Calculated properties

0.50 ML O/W(110) in the (2×1) phase (3-fold hollow sites), reaction Ru(EtCp)2 → C14H17Ru* + H* (by C-H scission, with the H going to the surface's O; Ru(EtCp)2 = bis(ethylcyclopentadienyl)ruthenium), 1.13 nm² periodic slab model | r2SCAN+rVV10 (remark: not checked against measurements) | E(adsorbed products) − E(separated reactants) -0.87 eV
Mo native oxide, modeled as a-MoO₃ with 4.1 OH/nm², reaction Ru(cymene)(chd) → C16H21Ru* + H* (by C-H scission; Ru(cymene)(chd) = (1,3-cyclohexadiene)(p-cymene)ruthenium), 1.46 nm² periodic slab model | optB88-vdW//r2SCAN+rVV10 (remark: not checked against measurements; its electronic state is in doubt; one patch of a glass that a learned potential made) | reaction energy to the adsorbed products relative to the separated reactants (annealed surface) -1.70 eV
Si(100)-(2×1) surface with one NH₂ and one H per dimer and all NH₂ groups aligned on one side of the row, reaction N-H* + Ru(dmbd)(CO)3 → N-Ru(CO)3(dmbd·H)* (Ru(dmbd)(CO)3 = tricarbonyl(2,3-dimethylbutadiene)ruthenium), 1.18 nm² periodic slab model | rev-vdW-DF2//r2SCAN+rVV10 (remark: not checked against measurements) | E(adsorbed products) − E(separated reactants) 0.63 eV
OH-terminated amorphous HfO₂ (6.7 OH nm⁻²), reaction O-H* + SiH3Cl → O-SiH3* + HCl, 1.19 nm² periodic slab model | optB88-vdW//r2SCAN+rVV10 (remark: not checked against measurements; one patch of a glass that a learned potential made; other bonds change too) | E(adsorbed products) − E(separated reactants) -0.49 eV | net reaction energy with reactants and products at infinite separation -0.14 eV | energy of desorption of the volatile product 0.36 eV